Simulation summary

* monoclinic ZrO2 in P21/c, Ta_Zr-N_O, lowest-energy configuration for each charge state: r2SCAN (remark: the pair may not be bound; not checked against measurements) relaxation volume (charge +3, Fermi level at the valence band top) -0.8 Å³, relaxation volume (charge +3, Fermi level at the conduction band bottom) -0.5 Å³
* aluminum arsenide AlAs, V_Al-Si_Al, lowest-energy configuration for each charge state: r2SCAN (remark: not checked against measurements) relaxation volume (charge -1, Fermi level at the valence band top) -14.2 Å³, relaxation volume (charge -1, Fermi level at the conduction band bottom) -11.1 Å³, slope of the formation energy with tensile biaxial strain in the (001) plane (charge -1, Fermi level at the valence band top, minimum over orientations) 60 meV/%, slope of the formation energy with tensile biaxial strain in the (001) plane (charge -1, Fermi level at the valence band top, maximum over orientations) 84 meV/%, slope of the formation energy with tensile strain under uniaxial stress along [110] (charge -1, Fermi level at the valence band top, minimum over orientations) 5 meV/%, slope of the formation energy with tensile strain under uniaxial stress along [110] (charge -1, Fermi level at the valence band top, maximum over orientations) 63 meV/%
* zinc-blende InP in F-43m, Be on In's site next to Mg on In's site, in its lowest form at each charge: r2SCAN (remark: the pair may not be bound) relaxation volume (charge -2, Fermi level at the valence band top) -27.6 Å³, relaxation volume (charge -2, Fermi level at the conduction band bottom) -55.0 Å³, slope of the formation energy with tensile biaxial strain in the (001) plane (charge -2, Fermi level at the valence band top, minimum over orientations) 100 meV/%, slope of the formation energy with tensile biaxial strain in the (001) plane (charge -2, Fermi level at the valence band top, maximum over orientations) 110 meV/%, slope of the formation energy with tensile strain under uniaxial stress along [110] (charge -2, Fermi level at the valence band top, minimum over orientations) 48 meV/%, slope of the formation energy with tensile strain under uniaxial stress along [110] (charge -2, Fermi level at the valence band top, maximum over orientations) 55 meV/%
* quartz (SiO2) in P3221, S_O-N_O, lowest-energy configuration for each charge state: DD-r2SCAN (remark: not checked against measurements) relaxation volume (charge 0) 22.4 Å³
* 4H-SiC, silicon vacancy neighboring vanadium on the silicon site, lowest-energy configuration for each charge state: r2SCAN (remark: the spin is unsure; not checked against measurements) relaxation volume (charge -2, Fermi level at the valence band top) 4.6 Å³, relaxation volume (charge -2, Fermi level at the conduction band bottom) 3.9 Å³, slope of the formation energy with tensile biaxial strain in the (001) plane (charge -2, Fermi level at the valence band top) -136 meV/%, slope of the formation energy with tensile strain under uniaxial stress along [100] (charge -2, Fermi level at the valence band top, minimum over orientations) -76 meV/%, slope of the formation energy with tensile strain under uniaxial stress along [100] (charge -2, Fermi level at the valence band top, maximum over orientations) -36 meV/%
* baddeleyite-type HfO2, N_O-Ca_Hf, lowest-energy configuration for each charge state: r2SCAN (remark: not checked against measurements) relaxation volume (charge +2, Fermi level at the valence band top) 10.0 Å³, relaxation volume (charge +2, Fermi level at the conduction band bottom) 11.7 Å³
* α-Al2O3 in R-3c, Y_Al-Y_Al, lowest-energy configuration for each charge state: HSE06 (remark: not checked against measurements) relaxation volume (charge +1, Fermi level at the valence band top) 25.4 Å³, relaxation volume (charge +1, Fermi level at the conduction band bottom) 33.6 Å³
* ordered Hf0.5Zr0.5O2 in Pc, Sr_Hf-Si_Hf, atomically ordered alloy, global-minimum geometry for each charge state q: HSE06 (remark: not checked against measurements) relaxation volume (charge -2, Fermi level at the valence band top) 10.8 Å³, relaxation volume (charge -2, Fermi level at the conduction band bottom) 7.3 Å³, slope of the formation energy with tensile biaxial strain in the (001) plane (charge -2, Fermi level at the valence band top) -188 meV/%, slope of the formation energy with tensile strain under uniaxial stress along [100] (charge -2, Fermi level at the valence band top) -21 meV/%
* Si, Te_Si-In_Si, lowest-energy configuration for each charge state: DD-r2SCAN relaxation volume (charge +1, Fermi level at the valence band top) 24.0 Å³, relaxation volume (charge +1, Fermi level at the conduction band bottom) 21.3 Å³, slope of the formation energy with tensile biaxial strain in the (001) plane (charge +1, Fermi level at the valence band top) -188 meV/%, slope of the formation energy with tensile strain under uniaxial stress along [110] (charge +1, Fermi level at the valence band top, minimum over orientations) -95 meV/%, slope of the formation energy with tensile strain under uniaxial stress along [110] (charge +1, Fermi level at the valence band top, maximum over orientations) -81 meV/%
* Si2N2O in Cmc21, N on O's site next to a vacancy of O, in its lowest form at each charge: r2SCAN (remark: not checked against measurements) relaxation volume (charge 0) -5.5 Å³
* diamond (C), S_C-B_C, lowest-energy configuration for each charge state: HSE06 relaxation volume (charge +1, Fermi level at the valence band top) 8.7 Å³, relaxation volume (charge +1, Fermi level at the conduction band bottom) 9.6 Å³, slope of the formation energy with tensile biaxial strain in the (001) plane (charge +1, Fermi level at the valence band top) -450 meV/%, slope of the formation energy with tensile strain under uniaxial stress along [110] (charge +1, Fermi level at the valence band top, minimum over orientations) -229 meV/%, slope of the formation energy with tensile strain under uniaxial stress along [110] (charge +1, Fermi level at the valence band top, maximum over orientations) -217 meV/%
* gallium phosphide GaP, Ni_Ga, lowest-energy configuration for each charge state: r2SCAN (remark: not checked against measurements) relaxation volume (charge -2, Fermi level at the valence band top) -7.8 Å³, relaxation volume (charge -2, Fermi level at the conduction band bottom) -1.6 Å³, slope of the formation energy with tensile biaxial strain in the (001) plane (charge -2, Fermi level at the valence band top) 49 meV/%, slope of the formation energy with tensile strain under uniaxial stress along [110] (charge -2, Fermi level at the valence band top, minimum over orientations) 8 meV/%, slope of the formation energy with tensile strain under uniaxial stress along [110] (charge -2, Fermi level at the valence band top, maximum over orientations) 40 meV/%